Relaxed structures from a DFT study of these cases:
- the reaction C4H7O2* → C4H7O* + O* at a full inhibitor layer of butanoic acid (bound by nPrCOOH → C4H7O2* + ½ H2; 6.1 per nm²) on bare Cu(111)
- the reaction C4H7O2* → C3H7* + CO2 at a full inhibitor layer of butanoic acid (bound by nPrCOOH → C4H7O2* + ½ H2; 6.1 per nm²) on bare Cu(111)

They can include metastable forms and reference structures, such as a clean host or a free molecule. Learned potentials proposed many of the starting structures, and made any amorphous part.

A slab (C35Cu108H63O16), relaxed in r2SCAN+rVV10 with the first 54 atoms held:
222
Lattice="13.0813 0 0 -6.5407 11.3288 0 0 0 30" pbc="T T F"
Cu 2.907 0 6
Cu 7.267 0 6
Cu 11.628 0 6
Cu 0.727 1.259 6
Cu 5.087 1.259 6
Cu 9.448 1.259 6
Cu -1.454 2.518 6
Cu 2.907 2.518 6
Cu 7.267 2.518 6
Cu 0.727 3.776 6
Cu 5.087 3.776 6
Cu 9.448 3.776 6
Cu -1.454 5.035 6
Cu 2.907 5.035 6
Cu 7.267 5.035 6
Cu -3.634 6.294 6
Cu 0.727 6.294 6
Cu 5.087 6.294 6
Cu -1.454 7.553 6
Cu 2.907 7.553 6
Cu 7.267 7.553 6
Cu -3.634 8.811 6
Cu 0.727 8.811 6
Cu 5.087 8.811 6
Cu -5.814 10.07 6
Cu -1.453 10.07 6
Cu 2.907 10.07 6
Cu 1.454 0 8.056
Cu 5.814 0 8.056
Cu 10.174 0 8.056
Cu -0.727 1.259 8.056
Cu 3.634 1.259 8.056
Cu 7.994 1.259 8.056
Cu 1.454 2.518 8.056
Cu 5.814 2.518 8.056
Cu 10.174 2.518 8.056
Cu -0.727 3.776 8.056
Cu 3.634 3.776 8.056
Cu 7.994 3.776 8.056
Cu -2.907 5.035 8.056
Cu 1.454 5.035 8.056
Cu 5.814 5.035 8.056
Cu -0.727 6.294 8.056
Cu 3.634 6.294 8.056
Cu 7.994 6.294 8.056
Cu -2.907 7.553 8.056
Cu 1.454 7.553 8.056
Cu 5.814 7.553 8.056
Cu -5.087 8.811 8.056
Cu -0.727 8.811 8.056
Cu 3.634 8.811 8.056
Cu -2.907 10.07 8.056
Cu 1.454 10.07 8.056
Cu 5.814 10.07 8.056
Cu -0.001 10.039 10.046
Cu 4.369 10.059 10.044
Cu 6.504 1.248 10.065
Cu 10.904 1.252 10.074
Cu 8.705 2.508 10.054
Cu -2.171 3.763 10.116
Cu 6.505 3.781 10.097
Cu 4.327 4.987 10.121
Cu 8.707 5.038 10.114
Cu -2.192 6.273 10.124
Cu 6.547 6.281 10.115
Cu -0.001 7.508 10.097
Cu 4.339 7.525 10.092
Cu -2.206 8.783 10.078
Cu 2.188 8.771 10.093
Cu 6.551 8.795 10.099
Cu -4.363 10.067 10.14
Cu -6.524 11.314 10.106
Cu -2.192 11.302 10.082
Cu 2.2 11.322 10.07
Cu 2.161 1.259 10.156
Cu -0.03 2.508 10.164
Cu 4.325 2.512 10.161
Cu 2.148 3.75 10.189
Cu -0.01 5.012 10.176
Cu 2.174 6.277 10.151
Cu 8.709 7.549 10.165
Cu 7.254 2.466 12.041
Cu 5.088 8.798 12.037
Cu -1.377 10.034 12.034
Cu 0.755 11.311 12.034
Cu 5.076 11.318 12.034
Cu 2.946 0.003 12.149
Cu 5.15 1.206 12.109
Cu 9.408 1.263 12.116
Cu 9.391 3.744 12.063
Cu 5.055 6.265 12.059
Cu -1.455 7.524 12.084
Cu 0.781 8.816 12.071
Cu 2.891 10.069 12.06
Cu 0.684 1.225 12.177
Cu 0.634 3.723 12.244
Cu 5.089 3.739 12.218
Cu -1.526 4.994 12.189
Cu 2.89 5.018 12.181
Cu 7.252 4.993 12.151
Cu 0.702 6.296 12.184
Cu 9.415 6.302 12.179
Cu 7.194 7.526 12.193
Cu 2.916 7.56 12.245
Cu -3.62 8.832 12.174
Cu 7.269 10.064 12.162
Cu 11.477 2.441 12.264
Cu 2.874 2.5 12.284
O -1.038 8.735 13.733
O 4.202 9.863 13.679
O 4.309 0.439 13.808
H 9.565 0.628 13.991
C 10.275 1.482 13.974
O 0.369 1.27 14.111
O 7.336 4.74 14.089
O -1.766 5.018 14.133
O 2.786 5.229 14.095
O -3.531 6.392 14.142
O 0.853 6.375 14.128
O 6.906 7.706 14.146
O -3.199 9.104 14.134
O 7.263 9.918 14.114
O 0.522 3.499 14.212
O 5.332 3.749 14.191
H 11.212 1.026 14.304
O 3.086 2.22 14.348
O 3.177 7.992 14.297
C -2.027 8.95 14.526
H 9.023 3.162 14.594
C 3.856 8.998 14.569
C 3.892 1.329 14.652
C 0.494 2.36 14.742
C 6.366 4.237 14.718
C -2.669 5.678 14.715
C 1.844 5.824 14.685
C 7.239 8.802 14.691
C 9.784 2.488 15.004
H 10.621 3.123 15.286
H 5.553 1.648 15.836
H 0.36 8.553 15.88
C 4.554 1.227 16.007
H 8.267 1.268 15.964
C -1.737 8.967 15.998
C 4.341 9.25 15.968
H 4.967 10.144 15.959
H -0.014 10.253 16.027
H -4.515 8.097 16.117
C 7.68 8.739 16.135
H 4.724 0.171 16.212
C 9.209 1.765 16.223
C 0.649 2.239 16.239
C 6.499 4.2 16.223
C -2.73 5.57 16.224
C 1.91 5.873 16.189
H 7.673 5.977 16.167
H 4.975 8.399 16.231
H -4.333 10.583 16.173
H 3.758 4.836 16.279
H 1.391 1.456 16.384
H 7.281 3.467 16.447
H -0.835 4.614 16.393
H 9.744 4.685 16.446
H 3.914 6.561 16.406
H -2.021 7.977 16.369
C -0.299 9.26 16.392
H 1.272 5.061 16.549
H 1.438 6.798 16.527
H -2.439 9.656 16.471
H 12.065 0.932 16.563
H 9.896 0.996 16.58
H 1.063 3.167 16.635
H -0.768 6.327 16.613
H -3.293 6.416 16.625
H 5.573 3.84 16.663
C 3.31 5.716 16.743
H 6.041 6.225 16.724
H 6.936 8.191 16.717
H 2.562 10.189 16.743
C 6.898 5.55 16.803
C -5.082 10.069 16.783
H -5.968 10.708 16.758
H -1.377 2.615 16.878
C -1.361 5.445 16.866
C -0.61 1.849 17.001
H 3.662 2.936 16.958
H 2.63 8.456 16.987
C 3.232 9.365 17.007
H 9.016 2.445 17.059
C 3.911 1.902 17.205
H 2.965 1.41 17.438
C -0.141 9.181 17.904
C 7.359 5.456 18.249
H 0.857 9.472 18.229
C -4.606 9.883 18.219
H 5.783 2.287 18.253
H 8.253 4.831 18.337
C 3.323 5.613 18.26
H -0.327 8.164 18.263
H -3.771 9.177 18.271
C 4.809 1.825 18.433
C -1.435 5.269 18.374
C 3.824 9.583 18.392
H -0.857 9.837 18.407
H 4.433 10.491 18.419
C -0.334 1.652 18.484
H -1.968 4.351 18.639
H 2.765 4.734 18.598
H 0.373 0.837 18.654
H 4.991 0.784 18.716
H 4.339 5.531 18.652
H 7.608 6.442 18.652
H 2.859 6.49 18.723
H 4.468 8.745 18.673
H -4.271 10.82 18.668
H -0.438 5.215 18.818
H -1.964 6.102 18.846
H -5.406 9.482 18.847
H 0.093 2.558 18.923
H 6.591 5.019 18.891
H 11.831 1.422 19.033
H 3.049 9.679 19.156
H 4.354 2.327 19.289
